Simulation summary

With HSE06, we obtain for CsI6V2 [No. 162] a calculated band-gap energy of 0.00 eV.
With r2SCAN+DMFT at 600 K with a fixed double counting, we obtain for MnFeSi2 [P21] a resistivity change with the assumed scattering rate scaled by 0.1 of 55 %.
With r2SCAN+rVV10, we obtain for BaTe4Y2 [No. 62] an aa component of the lattice thermal conductivity tensor at 300 K (BTE with r2SCAN force constants) of 1.19 W/(m·K), a κph(300 K) parallel to b from the Peierls–Boltzmann equation at the r²SCAN level of 2.80 W/(m·K), a lattice thermal conductivity along the c axis at 300 K (BTE, r2SCAN) of 1.38 W/(m·K), a thermal-conductivity-weighted median phonon mean free path at 300 K from r2SCAN BTE calculations of 22.6 nm, a lattice contribution to the thermal conductivity at 300 K (directional average, single isotope per element, r2SCAN + BTE) of 1.81 W/(m·K) and a four-phonon scattering fraction for heat-carrying modes at 300 K from the Boltzmann transport equation with r2SCAN of 8.5 %.
Calculations on alpha-strontium aluminate with r2SCANh (remark: without LO-TO splitting) yield a maximum zone-center phonon frequency (no LO-TO splitting) of 908 cm-1.
Calculations on Nb3Rh [Pm-3n] with fully quasi-harmonic phonons in HSE06 (with r2SCAN's k-mesh correction) yield a mean linear thermal expansivity at T = 300 K from fully quasi-harmonic HSE06 phonons of 5.5 ppm/°C.
With r²SCAN, we obtain for GeVZr [No. 139] a crystallographic density Dx of 6.93 g/cm³, a decomposition energy (negative if stable) of -88 meV per atom and a DOS(EF) of 0.39 per eV per atom.
With r²SCAN, we obtain for LaPd3S4 [No. 223] a magnetization M of 0.00 μB/atom.
Calculations on F6NiSn [No. 148] with r2SCAN+U, Reuss's bound at 300 K yield a B_Reuss at 300 K at the r2SCAN+U level of 20.0 GPa.
Calculations on Fe5Al4 [I4/mmm] with r²SCAN yield a K0 of 137 GPa.
With r²SCAN, we obtain for BrHfS [No. 59] a ΔE (1st peak − 1st inflection point) of 3.4 eV.
With a model fitted to full electron-phonon transport (PBEsol, on bands fitted to HSE06's, with spin-orbit coupling), we obtain for Be2Te3Zn [No. 9] an optimised power factor S²σ for hole doping (directional mean, model calibrated on full matrix elements) of 18 μW/(cm K²).
With r²SCAN, we obtain for F5KNaNbO [No. 129] a K0 of 35 GPa.